Computed values

orthorhombic Ge₂Hf₅Si₂(010) (space group Pnma) by RPBE => energy of hydrogen adsorption with the revised Perdew–Burke–Ernzerhof (RPBE) functional -0.84 eV, ΔE_ads(OH) at the RPBE level -1.71 eV, energy of adsorption of H minus that of OH using the Hammer–Hansen–Nørskov revised PBE (RPBE) functional 0.87 eV
La4Ni3RuSi4 (space group P-4m2), (001) surface by RPBE => energy of hydrogen adsorption with the revised Perdew–Burke–Ernzerhof (RPBE) functional -0.192 eV, ΔE_ads(CO) at the RPBE level -1.38 eV, energy of adsorption of H minus that of CO using the Hammer–Hansen–Nørskov revised PBE (RPBE) functional 1.19 eV
cubic CoP₃(100) (space group Im3̄) by RPBE => energy of hydrogen adsorption with the revised Perdew–Burke–Ernzerhof (RPBE) functional -0.78 eV, energy of sulfur adsorption with the revised Perdew–Burke–Ernzerhof (RPBE) functional -0.61 eV, RPBE adsorption energy difference E_ads(H) − E_ads(S) -0.17 eV
orthorhombic Ge₂Mn₅Si(001) (space group Cmcm), slab: large by RPBE => energy of hydrogen adsorption with the revised Perdew–Burke–Ernzerhof (RPBE) functional -0.59 eV, energy of sulfur adsorption with the revised Perdew–Burke–Ernzerhof (RPBE) functional -1.88 eV, RPBE adsorption energy difference E_ads(H) − E_ads(S) 1.30 eV